Calculated properties

ωB97X-D3(BJ) run on gaseous SeOF⁺, singlet, cation of: fluorooxoselenium finished: q_Hirshfeld(Se) = 1.06 e, q_Hirshfeld(O) = -0.05 e, q_Hirshfeld(F) = -0.01 e
ωB97X-D3(BJ) run on gaseous SeEt2, name: diethylselenium finished: q_Hirshfeld(Se) = -0.02 e, q_Hirshfeld per Et ligand = 0.01 e
ωB97X-D3(BJ) run on gaseous SeS2, name: selenium disulfide finished: q_Hirshfeld(Se) = 0.25 e, Hirshfeld (stockholder) charge of each S atom = -0.13 e
ωB97X-D3(BJ) run on gaseous SeO2⁻, doublet, anion of: selenium dioxide finished: q_Hirshfeld(Se) = 0.06 e, Hirshfeld (stockholder) charge of each O atom = -0.53 e, Se Hirshfeld spin population = 0.54, spin population (Hirshfeld) of each oxygen atom = 0.23